InGaAl₄As₆ in No. 3, neutral vacant As site (next to 2 Al, 1 Ga and 1 In), 24-site supercell, all Δμ = 0 relative to the elemental phases | DFT-PBEsol (remark: doubtful) | defect formation energy 3.1 eV
Nb₆AlGa in No. 200, neutral Al antisite on the Nb site, 32-site supercell, all Δμ = 0 relative to the elemental phases | r2SCAN+rVV10+SOC (remark: doubtful: it includes the strain energy of another functional's geometry) | defect formation energy -0.5 eV
PtPdSe2S2 in P21/c, neutral Se-on-S antisite, 24-atom cell, from the pure elements | DFT-PBE (remark: doubtful: it includes the strain energy of another functional's geometry) | defect formation energy 0.1 eV
NaAg2 in Fd-3m, neutral N interstitial, 24-atom cell, Na-rich | LAK (remark: doubtful: it includes the strain energy of another functional's geometry) | defect formation energy 2.9 eV
Ge2As2Te5 in P-3m1, neutral Ge-on-As antisite, 36-atom cell, from the pure elements | rev-vdW-DF2 | defect formation energy -0.3 eV
ferroelectric LiNbO₃, neutral vacant Li site, 40-site supercell, all Δμ = 0 relative to the elemental phases | DFT-PBE | defect formation energy 5.0 eV
Pb₂ZrTiO₆ in No. 25, neutral vacant O site (next to 2 Zr), 30-site supercell, all Δμ = 0 relative to the elemental phases | DFT-r2SCAN (remark: doubtful: it includes the strain energy of another functional's geometry) | defect formation energy 5.6 eV
GaAl₃O₆ in No. 146, neutral Li at an interstitial site, 40-site supercell, all Δμ = 0 relative to the elemental phases | DFT-PBEsol | defect formation energy 2.2 eV
Al2NP in P3m1, neutral Al-on-P antisite, 36-atom cell, from the pure elements | PET-OMat-S (machine-learned potential) | defect formation energy 3.0 eV
TiMoS₂Se₂ in No. 156, neutral vacant Se site (next to 3 Mo), 24-site supercell, all Δμ = 0 relative to the elemental phases | rev-vdW-DF2 | defect formation energy 3.1 eV
Ge₂Si₅C in No. 82, neutral Li at an interstitial site, 32-site supercell, all Δμ = 0 relative to the elemental phases | DFT-r2SCAN | defect formation energy 0.6 eV
PbSn₃O₈ in No. 65, neutral vacant O site (site 2 of 3), 24-site supercell, all Δμ = 0 relative to the elemental phases | SevenNet-l3i5 (machine-learned potential) | defect formation energy 2.4 eV
C15 ZrMo₂, neutral vacant Mo site, Mo-rich environment, 24 atoms per supercell | DFT-PBEsol | defect formation energy 3.5 eV
Hf₃Si₂ in No. 127, neutral vacant Si site, Hf-rich environment, 30 atoms per supercell | DFT-r2SCAN | defect formation energy 1.5 eV
TiVO₃ in No. 148, neutral vacant vanadium site, 40-site supercell, all Δμ = 0 relative to the elemental phases | DFT-PBE (remark: not the ground state; doubtful) | defect formation energy 0.7 eV
GaAl₂Sb₃ in No. 8, neutral vacant Sb site (site 1 of 4), 36-site supercell, all Δμ = 0 relative to the elemental phases | DFT-PBEsol (remark: doubtful) | defect formation energy 2.9 eV